PtGaAl (space group Cmce, orthorhombic) was studied in r²SCAN, where its volume per atom equals 16.8 Å³ per atom.

ZrTeI (space group P-1) was studied in r²SCAN, where its E_form equals -1.06 eV atom⁻¹.

TaFeRu₂ (space group Fm3̄m, cubic) was studied in GGA-PBE, where its ρ_calc equals 12.38 g/cc, its energy relative to competing phases equals 2 meV/atom, its crystal binding energy relative to isolated atoms equals 6.82 eV atom⁻¹ and its electronic DOS g(EF) equals 0.47 per eV per atom.

Within r²SCAN, Mn₄As₃ (space group I4̄m2, tetragonal) is found to have a ρ_calc of 5.94 g/cc, an energy relative to competing phases of 52 meV/atom, a crystal binding energy relative to isolated atoms of 3.46 eV atom⁻¹ and an electronic DOS g(EF) of 0.33 per eV per atom.

KLiF2 (space group Pna21) was studied in HSE, where its computed electronic band gap equals 8.67 eV.

Within GGA-PBE, Hf6O9N2 (space group Cm) is found to have a computed direct band gap of 3.43 eV.

RbZnBr₃ (space group Pm3̄m, cubic) was studied in r²SCAN, where its E_form equals -1.36 eV atom⁻¹.

Within r²SCAN, glaserite-type K₃YbV₂O₈ is found to have a ρ_calc of 3.85 g/cc, an energy relative to competing phases of -40 meV/atom and a crystal binding energy relative to isolated atoms of 5.34 eV atom⁻¹.

Within r²SCAN, PbSnF₈ (space group Cmmm, orthorhombic) is found to have a volume per atom of 13.9 Å³ per atom.

SrU₂O₆ (space group P3₁12, trigonal) was studied in r²SCAN, where its E_form equals -3.52 eV atom⁻¹.

NaV₂O₄ (space group C2/m, monoclinic) was studied in r²SCAN, where its ρ_calc equals 3.85 g/cc, its energy relative to competing phases equals 45 meV/atom, its crystal binding energy relative to isolated atoms equals 5.63 eV atom⁻¹ and its electronic DOS g(EF) equals 0.18 per eV per atom.

HoCrB₄ (space group Cmmm, orthorhombic) was studied in GGA-PBE, where its shear elastic modulus equals 206.9 GPa and its Young's modulus equals 469 GPa.